* Tm2Ru2Sn [P4/mbm, no. 127]: r2SCAN atomic volume 20.4 Å³ per atom